{"formula": "Ir4La2GeSi3", "sg": "P-4m2", "case": "-3.6% (001) biaxial strain", "xc": "N12", "mean atomic volume [Å^3/atom]": 16.7}
{"formula": "indium monoxide", "sg": "P4_12_12", "xc": "r²SCAN", "mean atomic volume [Å^3/atom]": 22.0}
{"formula": "Ag5F4I", "sg": "I4/m", "case": "+0.75% (001) biaxial strain", "xc": "PET-MAD-S 1.6 (machine-learned potential)", "mean atomic volume [Å^3/atom]": 17.5}
{"formula": "Cr2Ir2C", "sg": "R-3m", "xc": "PBEsol", "mean atomic volume [Å^3/atom]": 11.2}
{"formula": "Nb3W2Mo3", "sg": "Immm", "xc": "MACE-MPA-0 (machine-learned potential)", "mean atomic volume [Å^3/atom]": 16.7}
{"formula": "Zr2S2SeTe", "sg": "Cm", "case": "at p = 1 GPa", "xc": "rev-vdW-DF2", "mean atomic volume [Å^3/atom]": 24.6}
{"formula": "Bi6Se4S2Te3", "sg": "Cm", "xc": "HSE06+D3", "mean atomic volume [Å^3/atom]": 30.4}
{"formula": "InSiO", "sg": "R-3m", "xc": "r²SCAN", "mean atomic volume [Å^3/atom]": 16.1}
{"formula": "SnCaN2", "sg": "Pmmn", "xc": "PET-OMat-S (machine-learned potential)", "mean atomic volume [Å^3/atom]": 15.8}
{"formula": "Hf3B2N", "sg": "P-3m1", "case": "+1.2% [0001] uniaxial strain", "xc": "HSE06", "mean atomic volume [Å^3/atom]": 13.2}
{"formula": "Hg3PbS3Te", "sg": "R3m", "xc": "r²SCAN", "mean atomic volume [Å^3/atom]": 30.1}
{"formula": "SnCdPb6Se8", "sg": "P2/m", "xc": "PBEsol", "mean atomic volume [Å^3/atom]": 27.3}